crystal; space group; system; method; typical distance from Zr to the nearest Zr [Å]; typical distance from Zr to the nearest Al [Å]; typical distance from Al to the nearest Al [Å]
tetragonal Al3Zr; I4/mmm; randomly placed Al vacancies, D0_23 structure, 5.8 defects per 100 lattice sites, i.e. 8% of the Al sublattice; PBEsol; 3.96; 2.80; 2.81